DFT results

Compound  Case  Theory  Remark  Result
amorphous SiO2 film surface with an areal OH density of 4.1/nm²  tetrakis(dimethylamido)molybdenum adsorbed on a full inhibitor layer of acetic acid (bound by AcOH + OH* → C2H3O2* + H2O; 3.4 per nm²), 1.45 nm² cell  rev-vdW-DF2//r²SCAN+rVV10  not checked against measurements; one patch of a glass that a learned potential made; the slab has a lower form  E_ads of the molecule (negative = bound) -0.61 eV
low-density non-crystalline InGaZnO4 (mass density 5.24 g/cm³)  O atom (bonded to 1 In and 2 Zn; 3.82 Å from the defect) at interstitial H (charge +1; as a hydroxyl; nearest metals Zn at 2.5 Å, Zn at 2.6 Å, Zn at 2.6 Å, In at 2.7 Å and In at 3.2 Å)  LAK on r²SCAN geometries  such values missed their lab check; a learned potential made the glass; includes a lasting rearrangement of the glass  ¹⁷O C_Q 4.53 MHz